{"formula": "Cr2Mo", "sg": "Fd-3m", "xc": "r2SCAN", "Mo 4d orbital occupancy per atom": 5.2, "centroid of the occupied Mo 4d PDOS (EF = 0) [eV]": -2.53, "Cr 3d orbital occupancy per atom": 5.1, "centroid of the occupied Cr 3d PDOS (EF = 0) [eV]": -2.21}